{"compound": "gas-phase conversion of Mo(N(CH3)2)4 to Mo(N(CH3)2)3(SiH3) by SiH4 with elimination of HN(CH3)2", "method": "transition-state theory with Eckart tunneling on r2SCAN-D4//ωB97X-D3(BJ) (ωB97X-V for some structures)", "remark": "not checked against measurements; needs a change of spin, so may be far slower", "common logarithm of the limiting high-pressure second-order rate constant in cm³/(molecule·s) at 100 °C via the singlet pathway": -28.0, "common logarithm of the limiting high-pressure second-order rate constant in cm³/(molecule·s) at 200 °C via the singlet pathway": -25.0, "common logarithm of the limiting high-pressure second-order rate constant in cm³/(molecule·s) at 300 °C via the singlet pathway": -22.9, "common logarithm of the limiting high-pressure second-order rate constant in cm³/(molecule·s) at 400 °C via the singlet pathway": -21.4}
{"compound": "bare W(110) surface", "system": "reaction EtOH → OEt* + H* (by O-H scission; EtOH = ethanol), A = 1.13 nm², P = 10 Pa", "method": "transition-state theory on optB88-vdW//r2SCAN+rVV10", "remark": "r2SCAN+rVV10 missed its lab check on sticking probabilities", "log10 of the net turnover frequency in s⁻¹ at 150 °C, neglecting competing reactions": 4.6, "log10 of the net turnover frequency in s⁻¹ at 250 °C, neglecting competing reactions": 4.5, "log10 of the net turnover frequency in s⁻¹ at 350 °C, neglecting competing reactions": 4.5, "log10 of the net turnover frequency in s⁻¹ at 450 °C, neglecting competing reactions": 4.4}
{"compound": "bare Ru(0001)", "system": "C atom (in C5H7O2; bonded to O and 2 C, and to Ru of the surface) of the adsorbed product of the step Cu(acac)2 → Cu(acac)* + acac*, coverage 0.99 per nm²", "method": "r2SCAN+rVV10", "remark": "the product may have lower forms", "d(C–O) [Å]": 1.31, "length of the shortest carbon–carbon bond [Å]": 1.46, "longest C–C bond length [Å]": 1.50, "C–Ru(surf) bond length [Å]": 2.38, "z coordinate relative to the highest non-hydrogen atom of the slab without adsorbate [Å]": 2.1}
{"compound": "zinc-blende SiGe", "space_group": "F-43m", "system": "vacancy of Ge, an ordered alloy, charge -3, spin 1/2, about C2v symmetry", "method": "HSE06", "remark": "a lower, rearranged state exists; the state is in doubt", "total spin population on the Ge atoms [electrons]": 0.38, "total spin population on the Si atoms [electrons]": 0.62}